formula  space group  system  theory  D(E) averaged from about 0.2 eV below to about 0.2 eV above E_F [states/eV per atom]
ZrTiSe₃Te  Cm, No. 8  -3% biaxial strain in the (100) plane, other dimensions held  HSE06 hybrid DFT  0.120
BaNiIrSi₂  I4̄m2, No. 119  on the lattice of BaPtIrSi2  DFT-LDA  0.602